hydrogen interstitial (H_i) in amorphous In-Hf oxide with In:Hf = 5:1 by HISS (remark: a learned potential made the glass; not checked against measurements) → inter-sample SD of the (+1/-1) defect transition level from each charge state's minimum-energy site (non-hydride configurations excluded at q = -1) 0.12 eV
missing oxygen atom in amorphous In-Ga oxide with an In-to-Ga atomic ratio of 1:1 by HISS (remark: a learned potential made the glass; not checked against measurements) → standard deviation over samples of the +2/0 occupancy level, each charge at its most stable site 0.16 eV